Calculated properties

When Ga$_{4}$InCu$_{2}$ (C2/m) (+1.5% biaxial strain in the (100) plane) is calculated with DFT (PBEsol), the volume per atom is 17.2 Å^3/atom.

When chalcopyrite copper aluminum telluride is calculated with DFT (r2SCAN), the directional harmonic mean hole mass ⟨1/m$_{h}$*⟩⁻¹ is 0.325 mₑ.

When Nb3WC2N2 (P3m1) is calculated with DFT (PBEsol), the heat of formation is -0.79 eV atom⁻¹.

When C$_{3}$H$_{3}$P$_{7}$S$_{3}$ (P$\bar{1}$) is calculated with HSE06+D3(BJ), the theoretical minimum direct energy gap is 0.437 eV.

We ran MACE-MPA-0 (machine-learned potential) on CuPt$_{4}$Ti (F$\bar{4}$3m) and found that its volume per atom is 16.4 Å^3/atom.

When SrB2S4 (I4/m) is calculated with rSCAN (remark: doubtful: it includes the strain energy of another functional's geometry), the energy difference ΔE with respect to the R$\bar{3}$ phase is 53.89 meV per atom.

We ran SevenNet-l3i5 (machine-learned potential) on Cs$_{3}$TeO$_{3}$F$_{3}$ (R3) and found that its lowest ω$_{opt}$(Γ) (< 0 if imaginary) is 25.93 cm⁻¹.

We ran DFT-LDA on Sc$_{3}$AgAs$_{2}$Te$_{2}$ (P$\bar{4}$m2) and found that its theoretical minimum direct energy gap is 0.960 eV.

When HfCdF$_{6}$ (Fm$\bar{3}$m) is calculated with DFT (PBEsol), the median photon energy hν for optical transitions is 11.62 eV.

When HgCdSi$_{2}$P$_{4}$ (I$\bar{4}$) is calculated with hybrid DFT (HSE06), the theoretical E$_{gap}$ is 2.01 eV.

When InGa3As3Sb (R3m) is calculated with r2SCAN-L, the density of electronic states g(E) within roughly 0.2 eV on either side of the Fermi level is 0.061 states/eV per atom.

We ran r2SCAN+rVV10 on CuGa$_{2}$GeO$_{5}$ (P3m1) (remark: doubtful: the cells may be in different spin or electronic states, so their differences needn't come from the stated change) and found that its density of electronic states g(E) within roughly 0.2 eV on either side of the Fermi level is 0.354 states/eV per atom.

When Sr2LuFeO6 (Fm-3m) (+1% biaxial strain in the (001) plane) is calculated with PBEsol+DMFT (remark: not the ground state), the theoretical E$_{gap}$ is 1.60 eV.

When niobium(II) sulfide (P$\bar{6}$m2) is calculated with HSEsol, the theoretical E$_{gap}$ is 0.00 eV.

When GaB$_{3}$NPAs$_{2}$ (Cm) is calculated with GFN1-xTB (tight binding), the G$_{Hill}$ is 84.64 GPa, the VRH Young's modulus is 211.8 GPa, the Poisson's ratio from the Hill-averaged bulk and shear moduli is 0.251, the Vickers hardness (empirical model) is 12.78 GPa, the polycrystalline P-wave velocity is 7.274 km s⁻¹ and the polycrystalline shear wave velocity is 4.193 km s⁻¹.

When Ga$_{12}$Zr (Fm$\bar{3}$m) is calculated with HISS, the volume per atom is 22.0 Å^3/atom.